Simulation summary

formula, space group, system, theory, remark, surface energy [J m⁻²]
Fe3Al7N10(10-14) surface, R3m, -, r2SCAN, may be polar, 2.20
Ti3W4C7(01-18) surface, R-3m, -, r2SCAN, -, 3.04
Sc6Sn2O, P-3m1, (02-21) surface, r2SCAN, -, 1.12
Li4PbTe3(10-14) surface, R-3m, -, r2SCAN+rVV10, -, 0.34
Zn3Si2O7, P21, (10-2) surface, r2SCAN, -, 0.71
Tb2Fe3Al(10-10) surface, P63/mmc, -, r2SCAN, -, 1.32
IrTe3(001) surface, Pnnm, -, r2SCAN+rVV10, may be polar, 0.73
NiPtO3, R3c, (11-23) surface, r2SCAN, may be polar, 1.69